First-principles data

compound & case & theory & remark & Si 3p share of the extra electron's orbital in the fragmented anion [%] & N 2p share of the extra electron's orbital in the fragmented anion [%] & Si 3s share of the extra electron's orbital in the fragmented anion [%] & H 1s share of the extra electron's orbital in the fragmented anion [%] & share of the extra electron's orbital in the fragmented anion that lies outside the free atoms' occupied shells [%] & root-mean-square radius of the extra electron's orbital in the fragmented anion [Å] \\
\hline
gaseous SiCl(NH2)3 & name: triaminochlorosilane & ωB97M-V//ωB97X-D3(BJ) & the ion is at best metastable & 37 & 28 & 19 & 5 & 8 & 1.9 \\